TlPd3O4 in Fm-3m / HSE06 hybrid DFT / theoretical bandgap energy 2.6 eV
orthorhombic In2SiF6 in Fmmm / r²SCAN+rVV10 / bulk modulus B 20 GPa
monoclinic K2NpO2Cl4 in C2/m / r²SCAN+rVV10 / μ_0M 0.054 T
Tl2NiBr5 in I4mm / HSE06 hybrid DFT / theoretical direct band gap 0.49 eV / theoretical E_g^SOC 0.45 eV